Computed values

- BiSrBO4 in #12: LDA (remark: doubtful: it includes the strain energy of another functional's geometry) energy of formation -2.5 eV per atom
- GePbSi2C3Sn in #8: vdW-DF3-opt1 energy of formation 0.6 eV per atom
- RhCaN in #123: PET-MAD-S 1.6 (machine-learned potential) energy of formation -0.8 eV per atom
- Ag2CuZr in #119: WC (remark: doubtful: it includes the strain energy of another functional's geometry) energy of formation 0.0 eV per atom